- K$_{2}$ZnO$_{2}$ [Ibam]: G0W0 with spin-orbit coupling calculated band gap E$_{g}$ 4.61 eV
- XeCl$_{2}$ (xenon(II) chloride) [Ibam]: HSE06 calculated band gap E$_{g}$ 3.98 eV
- K2Hf(BO3)2 [P-3]: HSE06 calculated band gap E$_{g}$ 5.94 eV
- PbB$_{2}$O$_{4}$ (lead metaborate) [Pbcn]: HSE06 calculated band gap E$_{g}$ 4.64 eV